Calculated properties

Formula & Case & Theory & Computed lowest direct bandgap [eV] \\
\hline
B2 CsAu & r2SCAN-optimized structure & G0W0@HSE06 & 3.03 \\